Simulation summary

| compound | case | method | remark | IR intensity per cell with the field normal to the surface [km/mol] |
|---|---|---|---|---|
| α-cristobalite SiO2(101) with 4.9 single silanols per nm² | band of the skeletal bend at N bonded to two C, Hf and Mg (mixed with the Hf-N stretch of N bonded to two C, Hf and Mg; one mode per cell) at the reacting site after the step Mg-O-H* + Hf(NMe2)4 → Mg-O-Hf(NMe2)3* + HNMe2 (earlier: MgCp2 binds at O-H and loses Cp as CpH, then H2O replaces the grafted group's Cp with OH, releasing CpH), 1.6 nm² cell | PBEsol | not checked against measurements; the product may have lower forms | 1.9 |